Simulation summary

## TaTiN2 [Imm2]
DFT (r2SCAN) results
average volume per atom: 10.3 A^3/atom

## rhombohedral Li₂NbOsN₆ [R3̄]
DFT (PBEsol) results
formation energy per atom: 0.29 eV atom⁻¹

## monoclinic ordered Co₂Si₀.₇₅Ge₀.₂₅ [Pm], [010] axis strained uniaxially by -1%
MACE-MPA-0 (machine-learned potential) results
average volume per atom: 10.8 A^3/atom

## tetragonal CuAlTe₂ [I4̄2d]
DFT (PBE) results
reciprocal of the direction-averaged inverse hole effective mass: 0.236 m₀

## rhombohedral ordered Ga₀.₅Al₀.₅N [R3m]
DFT (PBE) results
calculated E_g^dir: 2.523 eV

## Zr4Se3S [Pm-3m]
rev-vdW-DF2 results
remark: doubtful
average DOS within approximately ±0.2 eV of the Fermi level: 0.788 states/eV per atom

## monoclinic ordered Hf₀.₆Zr₀.₄C [C2/m], [001] axis strained uniaxially by +1.6%
PET-OMat-S (machine-learned potential) results
E_strained − E_unstrained: 3.781 meV atom⁻¹
axial stress under uniaxial loading (tensile positive): 5.995 GPa

## GeSi2 [P-3m1], -1% biaxial strain in the (0001) plane
DFT (LDA) results
lowest zone-center optical phonon frequency (negative if imaginary): 74.39 1/cm